r2SCAN predicts that neutral v_Li in LiFeO3 [R-3, no. 148] (supercell size: 40 atoms) has a net spin magnetic moment per cell of 1 Bohr magnetons and a largest on-site spin moment of 2.444 Bohr magnetons.
LAK predicts that Sb_Sn in SnZrCl6 [R-3, no. 148] (on 1 of 4 sublattice sites) has a net spin magnetic moment per cell of 1 Bohr magnetons and a largest on-site spin moment of 0.229 Bohr magnetons.
SCAN+rVV10 predicts that Mn_Se (3-fold site) in Bi2Se3O10 [C2/c, no. 15] (on 1 of 6 sublattice sites) has a net spin magnetic moment per cell of 3 Bohr magnetons and a largest on-site spin moment of 2.610 Bohr magnetons.
r2SCAN+D3(BJ) predicts that Zr_Nb (4-fold site) in NaNb3O8 [Pmmn, no. 59] (on 1 of 12 sublattice sites) has a net spin magnetic moment per cell of 1 Bohr magnetons and a largest on-site spin moment of 0.394 Bohr magnetons.
HSE06+D3(BJ) gives Sb_S (site 4 of 8) in WMo2VS8 [P3m1, no. 156] (on 1 of 24 sublattice sites) a net spin magnetic moment per cell of 3.875 Bohr magnetons and a largest on-site spin moment of 1.250 Bohr magnetons.
rev-vdW-DF2 gives Pd_Cu in CuC2N3 [Cmcm, no. 63] (on 1 of 6 sublattice sites) (remark: doubtful: the moment doesn't fit the electron count, so bands are partly filled on this k-mesh) a net spin magnetic moment per cell of 0.752 Bohr magnetons and a largest on-site spin moment of 0.404 Bohr magnetons.
SCAN+rVV10 gives neutral v_Ba in Ba2RuH6 [Fm-3m, no. 225] (supercell size: 36 atoms) a net spin magnetic moment per cell of 2 Bohr magnetons and a largest on-site spin moment of 0.488 Bohr magnetons.
PBEsol predicts that N_O (2-fold site) in Ca3Ga2O6 [I4/mmm, no. 139] (8.33% N doping) (remark: doubtful: the moment doesn't fit the electron count, so bands are partly filled on this k-mesh) has a net spin magnetic moment per cell of 0.875 Bohr magnetons and a largest on-site spin moment of 0.535 Bohr magnetons.
PBEsol+SOC predicts that Mn_Al (site 2 of 2) in rhombohedral Al4C3 [R-3m, no. 166] (on 1 of 16 sublattice sites) has a net spin magnetic moment per cell of 3.999 Bohr magnetons, a largest on-site spin moment of 3.457 Bohr magnetons and a magnitude of the largest atomic orbital magnetic moment of 0.002 Bohr magnetons.
AM05 gives neutral v_S (site 2 of 2) in RbKSc2S4 [P-6m2, no. 187] (supercell size: 32 atoms) (remark: doubtful) a net spin magnetic moment per cell of 0.326 Bohr magnetons and a largest on-site spin moment of 0.032 Bohr magnetons.
r2SCAN gives a neutral Al vacancy (site 4 of 4) in Al3P2As [P-4m2] (48-atom cell) (remark: doubtful) a net spin magnetic moment per cell of 0.111 Bohr magnetons and a largest on-site spin moment of 0.014 Bohr magnetons.
r2SCAN gives Re substituting for Ge in half-Heusler TiPtGe [F-43m] (1 in 8) a net spin magnetic moment per cell of 1 Bohr magnetons and a largest on-site spin moment of 0.496 Bohr magnetons.
PBEsol gives neutral v_Cl in Ba4As2ClI [P2/m, no. 10] (supercell size: 32 atoms) a net spin magnetic moment per cell of 1 Bohr magnetons and a largest on-site spin moment of 0.021 Bohr magnetons.
HSE06 predicts that a neutral Cr vacancy (site 2 of 2) in Cr2NbMoN4 [P3m1] (32-atom cell) (remark: doubtful: the cells may be in different spin or electronic states, so their differences needn't come from the stated change) has a net spin magnetic moment per cell of 6.212 Bohr magnetons.
SOGGA predicts that Mn substituting for Zn in LiNbO3-type ZnGeO3 [R3c] (1 in 8) has a net spin magnetic moment per cell of 5.001 Bohr magnetons and a largest on-site spin moment of 4.401 Bohr magnetons.
BEEF-vdW predicts that Sr_Y in YGaN2 [P3m1, no. 156] (on 1 of 9 sublattice sites) has a net spin magnetic moment per cell of 1 Bohr magnetons and a largest on-site spin moment of 0.506 Bohr magnetons.
r2SCAN+rVV10 gives neutral Va_Te (site 6 of 8) in WMo2VTe8 [P3m1, no. 156] (supercell size: 36 atoms) a net spin magnetic moment per cell of 5 Bohr magnetons and a largest on-site spin moment of 1.983 Bohr magnetons.
LDA predicts that neutral P_i in Ga4Al4N7P [Cm, no. 8] (supercell size: 32 atoms) (remark: doubtful) has a net spin magnetic moment per cell of 0.499 Bohr magnetons and a largest on-site spin moment of 0.115 Bohr magnetons.
r2SCAN+D3(BJ)-ATM predicts that a neutral Cd-on-Ga antisite in CdGa2SiO6 [P-3m1] (40-atom cell) has a net spin magnetic moment per cell of 1 Bohr magnetons and a largest on-site spin moment of 0.227 Bohr magnetons.
r2SCAN gives neutral v_Se (site 2 of 4) in Mo4SSe4Te3 [Cm, no. 8] (supercell size: 24 atoms) (remark: doubtful) a net spin magnetic moment per cell of 0.125 Bohr magnetons and a largest on-site spin moment of 0.163 Bohr magnetons.
PBEsol predicts that As_O in Cs3TeO4F [P-43m, no. 215] (on 1 of 16 sublattice sites) has a net spin magnetic moment per cell of 1 Bohr magnetons and a largest on-site spin moment of 0.274 Bohr magnetons.
r2SCAN gives Hg substituting for Li in Na2Li2RuO4 [C2/m] (1 in 6) (remark: not the ground state) a net spin magnetic moment per cell of 7 Bohr magnetons and a largest on-site spin moment of 1.393 Bohr magnetons.
PBEsol predicts that B substituting for C in Ba3RhC3N3 [P63/m] (1 in 12) (remark: doubtful) has a net spin magnetic moment per cell of 0.144 Bohr magnetons and a largest on-site spin moment of 0.006 Bohr magnetons.
PBEsol predicts that neutral v_N (site 6 of 6) in ScAlN2 [Pmm2, no. 25] (supercell size: 48 atoms) (remark: doubtful) has a net spin magnetic moment per cell of 0.000 Bohr magnetons and a largest on-site spin moment of 0.000 Bohr magnetons.
EV93 gives vanadium substituting for Ge (site 2 of 2) in SnGe3O8 [C2/m, no. 12] (on 1 of 9 sublattice sites) a net spin magnetic moment per cell of 0.995 Bohr magnetons and a largest on-site spin moment of 0.989 Bohr magnetons.
PBEsol gives Cr substituting for Re in Cs3ReO4 [Imm2] (1 in 4) a net spin magnetic moment per cell of 1 Bohr magnetons and a largest on-site spin moment of 0.736 Bohr magnetons.
MS1 predicts that Sn_Al in BaLaAlS4 [P21/m, no. 11] (on 1 of 4 sublattice sites) has a net spin magnetic moment per cell of 0.999 Bohr magnetons and a largest on-site spin moment of 0.208 Bohr magnetons.
HISS gives neutral v_B (next to 3 As and 1 Sb) in B6P2AsSb3 [P3m1, no. 156] (supercell size: 48 atoms) (remark: doubtful) a net spin magnetic moment per cell of 0.500 Bohr magnetons and a largest on-site spin moment of 0.040 Bohr magnetons.
r2SCAN predicts that Fe_Pt (14-fold site) in Pt3Ni4Ge4 [P3m1, no. 156] (on 1 of 9 sublattice sites) (remark: doubtful) has a net spin magnetic moment per cell of 2.032 Bohr magnetons.
Hartree-Fock predicts that a neutral Y-on-Ag antisite in BaYAgSSe2 [Cmcm] (36-atom cell) (remark: doubtful: the k-mesh, or the interpolation on it, may be too coarse) has a net spin magnetic moment per cell of 2 Bohr magnetons and a largest on-site spin moment of 0.807 Bohr magnetons.
revTPSS gives neutral v_Cs in Cs2MgCrH6 [P-3m1, no. 164] (supercell size: 30 atoms) a net spin magnetic moment per cell of 7 Bohr magnetons and a largest on-site spin moment of 2.297 Bohr magnetons.
r2SCAN gives Au substituting for Zn in Mg2HgZnS4 [I-42m] (1 in 5) a net spin magnetic moment per cell of 1 Bohr magnetons and a largest on-site spin moment of 0.267 Bohr magnetons.